Formula, Space group, System, Functional, Remark, m_e* [m₀], experiment
Au5FCl4, I4/mmm, -, PBEsol+D3(BJ), -, 0.37, -
C6H8B2Te4, P-1, at 2 GPa, rVV10, -, 0.68, -
Rb2O8IBr, I-4m2, -, TPSS, -, 0.77, -
C16H11N3, P-1, at 4 GPa, LDA, -, 3.64, -
C10H11NTe, P-1, at 2 GPa, rVV10, doubtful: the cell isn't fully relaxed, 1.77, -
C20H16Br2, P-1, at 1.5 GPa, HSE06+D3, -, 1.46, -
Rb2CaF2I2, I4/mmm, -, r2SCAN, -, 0.36, -
Ge2BiNbO6, R3, -, r²SCAN+rVV10, -, 2.00, -
HgPbTe2, P-4m2, -, AK13, -, 0.29, -
S, P3221, at 0.5 GPa, r²SCAN+D3(BJ), -, 0.59, -
KGaTe2, Cccm, -, HSEsol, -, 0.90, -
Bi2Se3S, Cm, -, r²SCAN+D3(BJ), doubtful, 0.26, -
CdZrSi2O7, C2, -, LDA, -, 0.55, -
In6AlGaAs8, Amm2, -, r2SCAN, -, 0.03, -
CsZnP, P-6m2, -, optB88-vdW, -, 0.14, -
Rb2Cu2TiS4, P42/mcm, +0.5% biaxial strain in the (001) plane, PBEsol, -, 0.83, -
delafossite LaCuO2, R-3m, +3% biaxial strain in the (11-20) plane, r2SCAN, -, 0.82, -
In2GaBNP3, P1, "+2% biaxial strain in the (010) plane, other dimensions held", r2SCAN, -, 0.12, -
Pb4H6Cl10Si4, P-1, -1.2% uniaxial strain along [100], r²SCAN+D3(BJ), doubtful, 1.01, -
InGa3Al3As7, R3m, -, PBEsol, -, 0.04, -
AlBN2, Pmm2, at 4 GPa, rev-vdW-DF2, -, 0.64, -
4H-ZnS, P63mc, -, PBEsol+D3, -, 0.17, ZnS (hexagonal (C6v)): electron mass = 0.28 m_e (single crystal)
PbSrPBr, R3m, "+1.5% uniaxial strain along [1-100], other dimensions held", rev-vdW-DF2, -, 0.28, -
TlRbK2Cl4, P2/m, -, PBEsol, -, 0.65, -